| Formula | System | Method | Remark | Fermi-referenced Ir 4f7/2 XPS binding energy calibrated to a single measured peak [eV] | XPS chemical shift of Ir 4f7/2 from the substrate component [eV] |
|---|---|---|---|---|---|
| uncovered (111) face of iridium | surface Ir atom (bonded to H and 9 Ir, and to Si of the adsorbate; 0.1 Å above the adsorbate-free surface's top heavy atom; one of 3 alike) beside reacted SiH3(NEt2) (split into C4H10NSi (on Ir) and 3 × H (on Ir)), coverage 0.98 per nm² | RPBE ΔSCF on r2SCAN+rVV10 geometries | its lab check passed, but had no case like this; other products may be lower | 60.49 | -0.32 |